Calculated properties

DFT (r2SCAN) gives a (1 0 1)-oriented Ti3Nb2Ru5 surface [P4/mmm] (9.0 Å film) a mean nearest-neighbor separation of 2.581 angstrom, a geometric slab thickness excluding atomic radii of 8.084 angstrom and a separation of the closest pair of atoms of 2.487 angstrom. DFT (r2SCAN) gives a (0 0 1)-oriented Sc4AsSe4 surface [I4/m] (8.1 Å film) a mean nearest-neighbor separation of 2.636 angstrom, a geometric slab thickness excluding atomic radii of 6.172 angstrom and a separation of the closest pair of atoms of 2.608 angstrom. r²SCAN+rVV10 gives a 2D sheet of PbCdSn2S4 [Pm] (2 layers) a mean nearest-neighbor separation of 2.677 angstrom, a height difference Δz between the highest and lowest atoms of 19.46 angstrom and a mean interlayer d-spacing of 11.20 angstrom. DFT (PBEsol) gives the (110) surface of Pt5NiCu4 [P4/mmm] (5.8 Å film) a mean nearest-neighbor separation of 2.582 angstrom, a geometric slab thickness excluding atomic radii of 3.839 angstrom and a separation of the closest pair of atoms of 2.533 angstrom. DFT (r2SCAN) predicts that a (1 1 0)-oriented Sc4Pd5Ag surface [P4/mmm] (9.3 Å film) has a mean nearest-neighbor separation of 2.700 angstrom, a geometric slab thickness excluding atomic radii of 7.488 angstrom and a separation of the closest pair of atoms of 2.627 angstrom. DFT (r2SCAN) gives a (0 1 0)-oriented TaNbO5 surface [P21/m] (5.7 Å film) a mean nearest-neighbor separation of 1.869 angstrom, a geometric slab thickness excluding atomic radii of 5.149 angstrom and a separation of the closest pair of atoms of 1.801 angstrom. hybrid DFT (HSE06) gives a (1 1 0)-oriented Sr3PbTe4 surface [P4/mmm] (6.6 Å film) a mean nearest-neighbor separation of 3.208 angstrom, a geometric slab thickness excluding atomic radii of 3.552 angstrom and a separation of the closest pair of atoms of 3.005 angstrom. DFT (r2SCAN) gives a (11-20)-oriented Ti4GaC2As surface [P-6m2] (4.6 Å film) a mean nearest-neighbor separation of 2.178 angstrom, a geometric slab thickness excluding atomic radii of 3.926 angstrom and a separation of the closest pair of atoms of 1.995 angstrom. DFT (PBEsol) gives a (1 0 0)-oriented Sr2InAs2 surface [Cmc21] (8.6 Å film) a mean nearest-neighbor separation of 2.819 angstrom, a geometric slab thickness excluding atomic radii of 7.588 angstrom and a separation of the closest pair of atoms of 2.569 angstrom. DFT (r2SCAN) gives the (11-20) surface of PtBi2Se [R-3m] (7.9 Å film) a mean nearest-neighbor separation of 2.742 angstrom, a geometric slab thickness excluding atomic radii of 6.100 angstrom and a separation of the closest pair of atoms of 2.665 angstrom. DFT (r2SCAN) gives a (11-20)-oriented zinc germanium nitride surface [R3m] (6.4 Å film) a mean nearest-neighbor separation of 1.838 angstrom, a geometric slab thickness excluding atomic radii of 5.297 angstrom and a separation of the closest pair of atoms of 1.742 angstrom. DFT (PBEsol) gives a (1 0 0)-oriented TaMnPt2 surface [I4/mmm] (7.7 Å film) a mean nearest-neighbor separation of 2.684 angstrom, a geometric slab thickness excluding atomic radii of 6.282 angstrom and a separation of the closest pair of atoms of 2.609 angstrom. DFT (r2SCAN) gives a (1 1 0)-oriented V2Rh3 surface [Immm] (6.5 Å film) a mean nearest-neighbor separation of 2.451 angstrom, a geometric slab thickness excluding atomic radii of 4.360 angstrom and a separation of the closest pair of atoms of 2.425 angstrom. DFT (PBEsol) predicts that a (0 1 0)-oriented LaAu3Ge surface [Cm] (13.0 Å film) has a mean nearest-neighbor separation of 2.647 angstrom, a geometric slab thickness excluding atomic radii of 11.96 angstrom and a separation of the closest pair of atoms of 2.486 angstrom. DFT (r2SCAN) gives the (10-11) surface of Ca4Au2Ge [R-3m] (4.3 Å film) a mean nearest-neighbor separation of 2.904 angstrom, a geometric slab thickness excluding atomic radii of 3.393 angstrom and a separation of the closest pair of atoms of 2.845 angstrom. DFT (r2SCAN) gives a (1 0 0)-oriented Ta2Pt surface [I4/mcm] (12.7 Å film) a mean nearest-neighbor separation of 2.644 angstrom, a geometric slab thickness excluding atomic radii of 10.88 angstrom and a separation of the closest pair of atoms of 2.583 angstrom. hybrid DFT (HSE06) gives a (1 1 0)-oriented Rb4HfTe4 surface [I-42m] (5.2 Å film) a mean nearest-neighbor separation of 3.125 angstrom, a geometric slab thickness excluding atomic radii of 4.446 angstrom and a separation of the closest pair of atoms of 2.711 angstrom. DFT (r2SCAN) gives a (1 1 0)-oriented Ag8In2Sn surface [C2/m] (8.1 Å film) a mean nearest-neighbor separation of 2.811 angstrom, a geometric slab thickness excluding atomic radii of 7.204 angstrom and a separation of the closest pair of atoms of 2.760 angstrom. hybrid DFT (HSE06) predicts that a (11-20)-oriented Sr2SbBr surface [R-3m] (9.5 Å film) has a mean nearest-neighbor separation of 3.140 angstrom, a geometric slab thickness excluding atomic radii of 7.700 angstrom and a separation of the closest pair of atoms of 3.111 angstrom. DFT (r2SCAN) predicts that a (0 0 1)-oriented Hf2CrN3 surface [I4/mmm] (6.6 Å film) has a mean nearest-neighbor separation of 2.112 angstrom, a geometric slab thickness excluding atomic radii of 4.382 angstrom and a separation of the closest pair of atoms of 2.033 angstrom. hybrid DFT (HSE06) predicts that a (11-20)-oriented LiTl2GaF6 surface [P-3m1] (5.9 Å film) has a mean nearest-neighbor separation of 2.042 angstrom, a geometric slab thickness excluding atomic radii of 5.136 angstrom and a separation of the closest pair of atoms of 1.856 angstrom. DFT (r2SCAN) predicts that a (1 1 0)-oriented AgAl surface [P4/mmm] (10.1 Å film) has a mean nearest-neighbor separation of 2.806 angstrom, a geometric slab thickness excluding atomic radii of 8.161 angstrom and a separation of the closest pair of atoms of 2.757 angstrom. DFT (PBEsol) predicts that a (1 0 0)-oriented Y3Pd surface [Pnma] (3.5 Å film) has a mean nearest-neighbor separation of 2.852 angstrom, a geometric slab thickness excluding atomic radii of 3.062 angstrom and a separation of the closest pair of atoms of 2.837 angstrom. DFT (PBEsol) predicts that a film, in (100) orientation, of LaIrGeN (about 10 Å thick (on the ordered crystal's own axes), with Ru for the outermost Ir) has a mean nearest-neighbor separation of 2.135 angstrom, a height difference Δz between the highest and lowest atoms of 8.393 angstrom and a distance from a substituted site to the nearest host atom in the film of 2.405 angstrom.